Computed values

GaO₆SbZn₂ [R3, no. 146] by r2SCAN -> average Bader volume of Zn 9.1 Å3, average Bader volume of Ga 7.1 Å3, average Bader volume of Sb 8.9 Å3, average Bader volume of O 11.7 Å3
Nb₂PdRh [P4/mmm, no. 123] by r2SCAN -> average Bader volume of Nb 14.0 Å3, average Bader volume of Rh 17.3 Å3, average Bader volume of Pd 18.1 Å3
HfPu₂Se₆Tl₃ [C2/m, no. 12] by r2SCAN+rVV10 -> average Bader volume of Tl 30.5 Å3, average Bader volume of Pu 22.2 Å3, average Bader volume of Hf 13.9 Å3, average Bader volume of Se 31.7 Å3
PtScZn₄ [Pmma, no. 51] by r2SCAN -> average Bader volume of Sc 12.2 Å3, average Bader volume of Pt 22.3 Å3, average Bader volume of Zn 16.0 Å3